Calculated properties

r²SCAN-D4//PBE0-D3(BJ) gives the gas-phase reaction IrCp(cod) → Ir(cod) + Cp (cod: 1,5-cyclooctadiene) (remark: not checked against measurements) a bond dissociation enthalpy at 298 K of 451.7 kJ/mol.
PBE0-D3(BJ) gives the gas-phase reaction PH2(NiPr2) → PH2 + NiPr2 (remark: not checked against measurements) a bond dissociation enthalpy at 298 K of 258.6 kJ/mol and a reaction entropy at 298 K and 1 bar of 178 J/(mol K).
PBE0-D3(BJ) gives the gas-phase reaction ZnH(iPr) → ZnH + iPr (remark: the same calculation in ωB97M-V missed its lab check) a bond dissociation enthalpy at 298 K of 244.3 kJ/mol and a reaction entropy at 298 K and 1 bar of 163 J/(mol K).
ωB97M-V//PBE0-D3(BJ) predicts that the gas-phase reaction AuMe3(SMe2) → AuMe3 + Me2S (remark: this method missed its lab check) has a bond dissociation enthalpy at 298 K of 118.3 kJ/mol, a Gibbs energy of reaction at 298 K and 1 bar of 66 kJ/mol, a Gibbs energy of reaction at 500 K and 1 bar of 31 kJ/mol and a Gibbs energy of reaction at 700 K and 1 bar of -3 kJ/mol.
r²SCAN-D4//PBE0-D3(BJ) gives the gas-phase reaction Co(CO)3(NO) → Co(CO)2(NO) + CO (remark: this method missed its lab check; the functionals disagree widely; the program warned about an electronic state) a bond dissociation enthalpy at 298 K of 189.6 kJ/mol.
PBE0-D3(BJ) gives the gas-phase reaction ZnCl(OCH2CF3) → ZnCl + OCH2CF3 (remark: not checked against measurements) a bond dissociation enthalpy at 298 K of 340.7 kJ/mol and a reaction entropy at 298 K and 1 bar of 165 J/(mol K).
ωB97M(2)//PBE0-D3(BJ) predicts that the gas-phase reaction AlBr3(NCMe) → AlBr3 + MeCN (NCMe: acetonitrile) (remark: this method missed its lab check) has a bond dissociation enthalpy at 298 K of 112.7 kJ/mol.
CCSD(T)//PBE0-D3(BJ) predicts that the gas-phase reaction AlH2(CF3) → AlH2 + CF3 (remark: not checked against measurements) has a bond dissociation enthalpy at 298 K of 331.6 kJ/mol.
CCSD(T)//PBE0-D3(BJ) gives the gas-phase reaction InBr3(CO) → InBr3 + CO a bond dissociation enthalpy at 298 K of 26.8 kJ/mol.
r²SCAN-D4//PBE0-D3(BJ) predicts that the gas-phase reaction Nb(OiPr)5 → Nb(OiPr)4 + OiPr (remark: not checked against measurements) has a bond dissociation enthalpy at 298 K of 379.5 kJ/mol.
CCSD(T)//PBE0-D3(BJ) predicts that the gas-phase reaction SnMe(OMe)3 → SnMe(OMe)2 + OMe (remark: not checked against measurements) has a bond dissociation enthalpy at 298 K of 334.4 kJ/mol.
PBE0-D3(BJ) predicts that the gas-phase reaction CuF → Cu + F has a bond dissociation enthalpy at 298 K of 387.5 kJ/mol and a reaction entropy at 298 K and 1 bar of 99 J/(mol K).
ωB97M-V//PBE0-D3(BJ) gives the gas-phase reaction PBr3 → PBr2 + Br a bond dissociation enthalpy at 298 K of 245.1 kJ/mol, a Gibbs energy of reaction at 298 K and 1 bar of 204 kJ/mol, a Gibbs energy of reaction at 500 K and 1 bar of 175 kJ/mol and a Gibbs energy of reaction at 700 K and 1 bar of 147 kJ/mol.
r²SCAN-D4//PBE0-D3(BJ) gives the gas-phase reaction TaCl4(NHEt) → TaCl4 + NHEt (remark: not checked against measurements) a bond dissociation enthalpy at 298 K of 321.0 kJ/mol.
ωB97M-V//PBE0-D3(BJ) predicts that the gas-phase reaction SiCl2(OH)2 → SiCl2(OH) + OH (remark: not checked against measurements) has a bond dissociation enthalpy at 298 K of 554.7 kJ/mol, a Gibbs energy of reaction at 298 K and 1 bar of 503 kJ/mol, a Gibbs energy of reaction at 500 K and 1 bar of 468 kJ/mol and a Gibbs energy of reaction at 700 K and 1 bar of 433 kJ/mol.
PBE0-D3(BJ) predicts that the gas-phase reaction SbHCl2 → SbCl2 + H has a bond dissociation enthalpy at 298 K of 248.2 kJ/mol and a reaction entropy at 298 K and 1 bar of 111 J/(mol K).
ωB97M-V//PBE0-D3(BJ) predicts that the gas-phase reaction Hf(NMe2)4(NMe3) → Hf(NMe2)4 + NMe3 (remark: not checked against measurements) has a bond dissociation enthalpy at 298 K of 44.8 kJ/mol, a Gibbs energy of reaction at 298 K and 1 bar of -11 kJ/mol, a Gibbs energy of reaction at 500 K and 1 bar of -48 kJ/mol and a Gibbs energy of reaction at 700 K and 1 bar of -84 kJ/mol.
ωB97M-V//PBE0-D3(BJ) predicts that the gas-phase reaction Si(allyl)H3 → SiH3 + allyl (remark: not checked against measurements) has a bond dissociation enthalpy at 298 K of 304.7 kJ/mol, a Gibbs energy of reaction at 298 K and 1 bar of 260 kJ/mol, a Gibbs energy of reaction at 500 K and 1 bar of 228 kJ/mol and a Gibbs energy of reaction at 700 K and 1 bar of 197 kJ/mol.
CCSD(T)//PBE0-D3(BJ) gives the gas-phase reaction Ta(SiCl3)Cl4 → TaCl4 + SiCl3 (remark: not checked against measurements) a bond dissociation enthalpy at 298 K of 192.3 kJ/mol.
ωB97M-V//PBE0-D3(BJ) predicts that the gas-phase reaction P(NMe2) → P + NMe2 (remark: not checked against measurements) has a bond dissociation enthalpy at 298 K of 295.2 kJ/mol, a Gibbs energy of reaction at 298 K and 1 bar of 252 kJ/mol, a Gibbs energy of reaction at 500 K and 1 bar of 224 kJ/mol and a Gibbs energy of reaction at 700 K and 1 bar of 195 kJ/mol.
r²SCAN-D4//PBE0-D3(BJ) gives the gas-phase reaction MoF5(OH) → MoF5 + OH (remark: not checked against measurements) a bond dissociation enthalpy at 298 K of 312.6 kJ/mol.
PBE0-D3(BJ) predicts that the gas-phase reaction Mg(vinyl)2 → Mg(vinyl) + vinyl (remark: not checked against measurements) has a bond dissociation enthalpy at 298 K of 280.5 kJ/mol and a reaction entropy at 298 K and 1 bar of 152 J/(mol K).
r²SCAN-D4//PBE0-D3(BJ) predicts that the gas-phase reaction ZnMe(SiMe3) → ZnMe + SiMe3 has a bond dissociation enthalpy at 298 K of 262.1 kJ/mol.
PBE0-D3(BJ) predicts that the gas-phase reaction InMe2(OMe) → InMe2 + OMe (remark: not checked against measurements) has a bond dissociation enthalpy at 298 K of 309.5 kJ/mol and a reaction entropy at 298 K and 1 bar of 165 J/(mol K).
PBE0-D3(BJ) gives the gas-phase reaction InH2(OH) → InH(OH) + H (remark: not checked against measurements) a bond dissociation enthalpy at 298 K of 277.8 kJ/mol and a reaction entropy at 298 K and 1 bar of 114 J/(mol K).
r²SCAN-D4//PBE0-D3(BJ) gives the gas-phase reaction ZrCl3(OCH2CF3) → ZrCl3 + OCH2CF3 (remark: not checked against measurements) a bond dissociation enthalpy at 298 K of 466.8 kJ/mol.
CCSD(T)//PBE0-D3(BJ) gives the gas-phase reaction MoCl2(OH)3 → MoCl(OH)3 + Cl a bond dissociation enthalpy at 298 K of 256.0 kJ/mol.
ωB97M-V//PBE0-D3(BJ) gives the gas-phase reaction SiCl2(CO) → SiCl2 + CO (remark: not checked against measurements) a bond dissociation enthalpy at 298 K of -9.8 kJ/mol, a Gibbs energy of reaction at 298 K and 1 bar of -48 kJ/mol, a Gibbs energy of reaction at 500 K and 1 bar of -76 kJ/mol and a Gibbs energy of reaction at 700 K and 1 bar of -103 kJ/mol.
ωB97M-V//PBE0-D3(BJ) gives the gas-phase reaction Si(OMe)3(Me-amd) → Si(OMe)2(Me-amd) + OMe (Me-amd: N,N'-dimethylacetamidinato) (remark: not checked against measurements) a bond dissociation enthalpy at 298 K of 457.7 kJ/mol, a Gibbs energy of reaction at 298 K and 1 bar of 404 kJ/mol, a Gibbs energy of reaction at 500 K and 1 bar of 365 kJ/mol and a Gibbs energy of reaction at 700 K and 1 bar of 327 kJ/mol.
ωB97M-V//PBE0-D3(BJ) gives the gas-phase reaction Sr(OEt)2 → Sr(OEt) + OEt (remark: not checked against measurements) a bond dissociation enthalpy at 298 K of 379.7 kJ/mol, a Gibbs energy of reaction at 298 K and 1 bar of 334 kJ/mol, a Gibbs energy of reaction at 500 K and 1 bar of 300 kJ/mol and a Gibbs energy of reaction at 700 K and 1 bar of 266 kJ/mol.
ωB97M-V//PBE0-D3(BJ) in PySCF gives the gas-phase reaction NbF5(NHMe2) → NbF5 + HNMe2 (remark: not checked against measurements) a bond dissociation enthalpy at 298 K of 135.1 kJ/mol.
ωB97M-V//PBE0-D3(BJ) predicts that the gas-phase reaction Ta(NEt)Et3 → Ta(NEt)Et2 + Et has a bond dissociation enthalpy at 298 K of 309.5 kJ/mol, a Gibbs energy of reaction at 298 K and 1 bar of 258 kJ/mol, a Gibbs energy of reaction at 500 K and 1 bar of 220 kJ/mol and a Gibbs energy of reaction at 700 K and 1 bar of 182 kJ/mol.